{"formula": "Li4Ni3H12", "sg": "Im-3m, no. 229", "xc": "r²SCAN", "average volume per atom [Å3/atom]": 6.9}
{"formula": "L10 manganese aluminum", "xc": "r²SCAN", "magnetic moment [μB/atom]": 0.00}